DFT results

When LuScBiTe [P1, no. 1] is calculated with r²SCAN, the mean nearest-neighbour (NN) distance of lutetium for a coordination number of 6 is 3.041 Å.
When LuSc2InGaN5 [Imm2, no. 44] is calculated with HSE, the mean nearest-neighbour (NN) distance of lutetium for a coordination number of 6 is 2.302 Å.